## Na$_{2}$ThCl$_{6}$ in No. 162
r²SCAN+D3(BJ)-ATM results
total (electronic + ionic) dielectric constant: 5

## RhAsSe in No. 198
DFT (r2SCAN) results
total (electronic + ionic) dielectric constant: 23

## PbLaO$_{2}$Br in No. 107
DFT (PBEsol) results
total (electronic + ionic) dielectric constant: 18

## LiNaRbH3 in Imm2
DFT (PBEsol) results
total (electronic + ionic) dielectric constant: 13

## LiHfIrGe in No. 216
DFT (PBEsol) results
total (electronic + ionic) dielectric constant: 27

## KGaSnS$_{4}$ in No. 82, +0.75% isotropic strain within the (001) plane
DFT (r2SCAN) results
total (electronic + ionic) dielectric constant: 7

## RaInO$_{6}$I in No. 149
DFT (LDA) results
total (electronic + ionic) dielectric constant: 10

## MgNb$_{2}$S$_{6}$ in No. 12
DFT (PBEsol) results
remark: doubtful
total (electronic + ionic) dielectric constant: 17

## MgZn$_{3}$Se$_{3}$Te in No. 25
DFT (PBEsol) results
remark: doubtful
total (electronic + ionic) dielectric constant: 10

## CdBe$_{7}$S$_{5}$Se$_{3}$ in No. 156, +1% isotropic strain within the (0001) plane
DFT (PBEsol) results
total (electronic + ionic) dielectric constant: 8

## Al$_{2}$Se$_{2}$Te in No. 109
DFT (PBEsol) results
total (electronic + ionic) dielectric constant: 9

## Ba$_{2}$LaNbO$_{6}$ in No. 148, +0.8% isotropic strain within the (0001) plane
DFT (r2SCAN) results
total (electronic + ionic) dielectric constant: 57
experiment: unstrained Ba2LaNbO6 (phase not stated): static permittivity = 37.4 (ceramic, at 7.2 GHz)

## KPtO6I in P312, +1.5% biaxial strain in the (11-20) plane
DFT (PBEsol) results
total (electronic + ionic) dielectric constant: 8

## Ba$_{3}$SrMg$_{2}$P$_{4}$ in No. 8
DFT (r2SCAN) results
total (electronic + ionic) dielectric constant: 16

## Lu2O2S in P-3m1
DFT (r2SCAN) results
total (electronic + ionic) dielectric constant: 13

## Ca2LaTaO6 in R-3, +0.8% biaxial strain in the (0001) plane
DFT (PBEsol) results
total (electronic + ionic) dielectric constant: 30
experiment: unstrained Ca2LaTaO6 (P21/c): static permittivity = 23 (ceramic, at microwave frequency)

## Na$_{3}$AuS$_{2}$ in No. 167
r²SCAN+D4 results
total (electronic + ionic) dielectric constant: 7

## CuAl$_{2}$Se$_{3}$Br in No. 8
DFT (PBEsol) results
remark: doubtful
total (electronic + ionic) dielectric constant: 8

## CsNa$_{2}$BiBr$_{6}$ in No. 146, +1.2% isotropic strain within the (0001) plane
DFT (PBEsol) results
total (electronic + ionic) dielectric constant: 9

## Sr4Mg2BiAsSb2 in Pm
DFT (PBEsol) results
remark: doubtful
total (electronic + ionic) dielectric constant: 20

## ordered ZnS$_{0.25}$Se$_{0.75}$ in No. 121, +2% [001] uniaxial strain
DFT (PBEsol) results
total (electronic + ionic) dielectric constant: 10

## SrNb2S6 in C2/m
DFT (PBEsol) results
remark: doubtful
total (electronic + ionic) dielectric constant: 26

## aluminum niobate in No. 119
DFT (PBEsol) results
total (electronic + ionic) dielectric constant: 23
experiment: AlNbO4 (C2/m): static permittivity = 12 (ceramic, at microwave frequency)

## SrAlInSnO$_{6}$ in No. 146
DFT (PBEsol) results
total (electronic + ionic) dielectric constant: 13